Calculated properties

| compound | symmetry | case | functional | energy relative to the Pm order with 50% unlike pairs [meV/atom] |
|---|---|---|---|---|
| monoclinic In3GaAl2N6 | Cm | - | r2SCAN | 0.182 |
| monoclinic ordered Ga0.375Al0.625N | Pm | ordered Pm structure with 58% unlike-atom pairs | r2SCAN | -3.100 |